Simulation summary

Calculations on the reaction Ru(acac)2(CO)2(g) + 2 SiH4(g) → Ru(s) + 2 SiH3OC(CH3)(CHC(CH3)(O))(g) + 1/2 C2H4(g) + CO2(g) (acac: acetylacetonate) with ωB97M-V with measured sublimation enthalpies (remark: this method missed its lab check) yield a reaction enthalpy at 298 K of -1.47 eV.